DFT results

DFT-PBEsol gives the (010) face of Sr$_{2}$PdO$_{4}$ (strontium palladium oxide) (Pbam) (film thickness 9.8 Å) a surface energy per unit area of 1.47 J m⁻².

optB86b-vdW predicts that the (100) face of SrCuPtGe$_{2}$ (strontium copper platinum germanide) (I-4m2) (film thickness 12.9 Å) (remark: doubtful: it includes the strain energy of another functional's geometry) has a surface energy per unit area of 1.05 J m⁻².

DFT-HSE06 gives the Sr$_{2}$SnO$_{2}$S$_{2}$ (010) surface (C2/m) (film thickness 3.8 Å) a surface energy per unit area of 0.48 J m⁻².

WC predicts that the (010) face of CuP$_{4}$ (copper phosphide) (P2$_{1}$/c) (film thickness 4.8 Å) (remark: doubtful: it includes the strain energy of another functional's geometry) has a surface energy per unit area of 0.94 J m⁻².